DFT results

monoclinic Ga2Ta6Ge9As in C2, #5 / r²SCAN / K0: 164 GPa
trigonal TaSc2C3 in P-3m1, #164, O at infinite dilution / r²SCAN / ΔH_sol(O on C site): -7.89 eV / heat of solution of oxygen on the carbon sublattice at the solubility limit: -1.40 eV / change in supercell volume on replacing one carbon atom with oxygen: -3.6 Å^3
cubic SnZnNi in F-43m, #216 / r²SCAN / shear modulus μ: 39 GPa / modulus of elasticity in tension: 105 GPa
Hf3TiC4 in Pm-3m / r²SCAN / shear modulus μ: 191 GPa / modulus of elasticity in tension: 456 GPa
tetragonal Ca5Mg4As6O24 in I4_122, #98 / r²SCAN / mass per unit volume: 3.99 g/cc / energy relative to competing phases: -25 meV atom⁻¹ / atomization energy per atom: 5.04 eV per atom
L21 InAu2Sc(110) slab, slab: large / learned potential, on a structure that it relaxed and DFT didn't / H adsorption energy from a machine-learned potential (geometry optimized with that potential, not DFT): -0.10 eV / S adsorption energy from a machine-learned potential (geometry optimized with that potential, not DFT): -2.24 eV / ΔE_H* − ΔE_S* (ML potential, geometry relaxed by the same potential and not by DFT): 2.14 eV
monoclinic Be16NiSi16As32 in P2, #3 / HSE06 / calculated band gap Eg: 1.2 eV
orthorhombic NiGe in Pnma, (101) surface, no spin / r²SCAN / surface energy γ: 1.5 J/m^2